## Ga4Al3P3Sb4 (R3m), +2.25% shear strain between [0001] and [1-100]
DFT-HSE06 results
calculated bandgap: 0.19 eV